First-principles data

CaNb₂CN₂ (space group #164)
functional: PBE
volume: 11.9 Å³ per atom

C11b FeAl₂
functional: r2SCAN
density: 4.81 g/cm³
cohesive energy: 4.21 eV/atom
states at Fermi level: 0.01 per eV per atom

SmCoGe2 (space group Cmcm)
functional: r2SCAN
formation energy: -0.65 eV per atom

as-grown Ge:Tl (Tl concentration 10^20.21 cm⁻³, growth at 450 °C)
functional: VASP (PBEsol with hybrid band edges)
remark: in holes, at the solubility limit
log10 of the doping limit per cm³: 13.90

Tl2Zn3S4 (space group C222)
functional: HSE06
formation energy: -0.66 eV per atom

Ti₄Sn₂C₃ (space group #166)
functional: r2SCAN
formation energy: -0.76 eV per atom

MgZrSb2O8 (space group P2)
functional: r2SCAN
density: 5.80 g/cm³
energy above competing phases: 40 meV/atom
cohesive energy: 5.30 eV/atom

NaHgPO₄ (space group #63)
functional: r2SCAN
volume: 12.7 Å³ per atom

Ba₂CeAs₂H₂ (space group #166)
functional: r²SCAN+rVV10
density: 5.11 g/cm³
cohesive energy: 3.91 eV/atom

La3SnS (space group Pm-3m), (210) surface
functional: r²SCAN+rVV10
remark: perhaps lowered by a distortion
surface energy: 0.67 J/m²

Ni₃Ga₄Ge₃ (space group #229)
functional: r2SCAN
net magnetic moment: 0.00 μB per atom

junction formed by annealing 100 nm of Ge containing 8×10¹⁹ cm⁻³ As over a background doping of 1×10¹⁷ cm⁻³ Ga for 0.028 s at 800 °C
functional: r²SCAN solubilities by mass action, with pair-diffusion equations
active dopant at the surface: 3.18 10¹⁹ cm⁻³

CsKWO₄ (space group #12)
functional: r2SCAN
formation energy: -2.36 eV per atom

ReSiB₂P₃ (space group #186)
functional: r2SCAN
bulk modulus: 166 GPa

WSe₂ (dopant: Nb, doping density: 10^20.6/cm³, growth: 1100 °C at anion share 0.6)
functional: our DFT code (r²SCAN)
remark: in holes, at the solubility limit
log10 of the doping limit per cm³: 21.08

PtTe (space group R-3m)
functional: optB86b-vdW
formation energy: -0.31 eV per atom

Tl₂Cu₃AlSe₄ (space group #132)
functional: HSE06
calculated band gap: 1.36 eV

3R-NbSe2 (space group R3m)
functional: optB86b-vdW
net magnetic moment: 0.00 μB per atom

silica (SiO₂) (space group #12)
functional: r²SCAN+rVV10
formation energy: -3.01 eV per atom
experiment: SiO2 (alpha quartz, P3121): formation enthalpy = -910.94 kJ/mol

CuAlSnSe₄ (space group #82)
functional: r²SCAN+rVV10
formation energy: -0.60 eV per atom

LiCaH₃ (space group #167)
functional: r2SCAN
density: 1.71 g/cm³
energy above competing phases: 24 meV/atom
cohesive energy: 2.70 eV/atom

Ta5As4 (space group I4/m), (210) surface
functional: r2SCAN
work function: 3.88 eV

T2-W₅SiB₂
functional: r2SCAN
net magnetic moment: 0.00 μB per atom

Ba₂Pd₂In (11-1) surface (space group #15)
functional: r2SCAN
surface energy: 0.59 J/m²